| Crystal | Symmetry | Functional | Result |
|---|---|---|---|
| C₂NbZr | P4/mmm | PBEsol | volume per atom 11.8 A^3/atom |
| CuIn₂Ni₃ | P6̄m2 | optB86b-vdW | near-Fermi-level density of states (DOS, window half-width ≈ 0.2 eV) 0.484 states/eV per atom |